First-principles data

DFT-PBEsol gives ErZnPb (F-43m) (-3% biaxial strain in the (001) plane) (remark: not the ground state) a crystallographic density Dx of 10.35 g/cm^3, a mean NN distance of 2.842 Å, a minimum distance from Zn to its nearest neighbors of 2.842 Å, a first-shell Zn bond distance (max.) of 2.842 Å and a strain perpendicular to the (001) plane of 2.060 %.
PET-MAD-S 1.6 (machine-learned potential) predicts that ordered Hf0.5Ti0.5C (Pmmn) has a volume of 11 Å³/atom.
DFT (r2SCAN) gives HfZr2GeO8 (P2/m) a computed lowest direct bandgap of 2.721 eV.
DFT-PBE predicts that CaRu2ZrO6 (R32) has a density of electronic states g(E) within roughly 0.2 eV on either side of the Fermi level of 0.517 states/eV per atom, a spin polarisation of the electronic states near the Fermi level of -64.14 % and a maximum site-projected spin moment of 0.742 μB.
DFT-PBEsol gives Sb4P3I3 (Pm) (pressure: 4 GPa) a first-shell Sb bond distance (max.) of 3.184 Å and a volume change of -10.77 %.
LAK predicts that La2Ti2O5Se (P4/mmm) (remark: doubtful: it includes the strain energy of another functional's geometry) has an E_f of -3.1 eV/atom.
EAM (force field) gives Ag (Fm-3m) a bulk modulus K of 104 GPa. Experimentally, Ag (Fm-3m) has a bulk modulus of 101 GPa.
PBE+U gives RbNa7Mn2O6 (C2/m) an E_f of -1.6 eV/atom.